Simulation summary

BaLaAl2Ge (Cmcm) by r2SCAN => maximum ρλ over the transport axes 662 ×10⁻¹⁶ Ω m²
hexagonal HfZrCu2Ga2 (P-6m2, no. 187) by r2SCAN => formation enthalpy -0.5 eV/atom
monoclinic SrGa2P2 (P2/m, no. 10) by r2SCAN => VB1–VB2 splitting 0.44 eV
hexagonal Ti4AgC3 (P63/mmc, no. 194) by r2SCAN => Ti-3d N(EF) per eV per Ti atom 0.69, Ag-4d N(EF) per eV per Ag atom 0.058, C-2p N(EF) per eV per C atom 0.068
trigonal Y4ZrSi3 (P-31m, no. 162) by r2SCAN => theoretical electronic band gap 0.0 eV
tetragonal MnNi6Zn (P4/mmm, no. 123) by r2SCAN => μ0M 0.88 T, spin polarization P at the Fermi energy -40 %
tetragonal Rb2CrCl5 (P4/mmm, no. 123) by HSE06 => theoretical electronic band gap 3.0 eV
C15H13NO5 (P1) by r²SCAN+rVV10 => electron effective mass me* along the b direction 7.4 m_0
triclinic Ba2MgMo4(P2O7)4 (P1, no. 1) by HSE06 => theoretical electronic band gap 2.8 eV
monoclinic CsRbNaF3 (P21/m, no. 11) by r2SCAN => electron density-of-states effective mass 0.49 m_0, NC (300 K) 8.7e+18 cm⁻³, energy of the next conduction band above the lowest one 0.89 eV, effective mass of a hole (m*h) 6.0 m_0, mdh* 6.5 m_0, NV (300 K) 4.1e+20 cm⁻³
tetragonal CaCu2As2 (I4/mmm, no. 139) by r2SCAN => wavelength of the reflectance dip 630 nm, dip reflectivity R_dip 41 %
Y2Ni2Pd (Immm) by r2SCAN => Y-site Vzz 4.84 ×10²¹ V/m², asymmetry parameter of the electric field gradient at Y 0.86, Ni-site Vzz 6.36 ×10²¹ V/m², asymmetry parameter of the electric field gradient at Ni 0.16, magnitude of the Ni quadrupole coupling constant 24.9 MHz, highest Ni NQR frequency 12.5 MHz
monoclinic Ti2Mo4Ga3C3 (C2/c, no. 15) by r2SCAN => ħω_p 3.04 eV, root-mean-square Fermi velocity 3.22 ×10⁵ m/s, resistivity–mean free path product (ρλ) 18.7 ×10⁻¹⁶ Ω m², plasma frequency along the direction where it is lowest 2.04 eV, largest principal value of ωp 3.51 eV, product of bulk resistivity and mean free path (ρ0λ) along the optimal axis 14.7 ×10⁻¹⁶ Ω m²
YNb6Cl18 (R-3) by HSE06 => theoretical smallest direct band-gap energy Eg,dir 1.41 eV
orthorhombic Mn8Ge (Fmmm, no. 69) by r2SCAN => average volume of manganese atoms by Bader partitioning 14.2 Å^3, average volume of germanium atoms by Bader partitioning 19.6 Å^3
monoclinic Sc4BiAsTe2 (P2/m, no. 10) by r2SCAN => Bi-site Vzz -1.70 ×10²¹ V/m², asymmetry parameter of the electric field gradient at Bi 0.34, magnitude of the Bi quadrupole coupling constant 17.3 MHz, highest Bi NQR frequency 2.86 MHz, As-site Vzz -0.77 ×10²¹ V/m², asymmetry parameter of the electric field gradient at As 0.16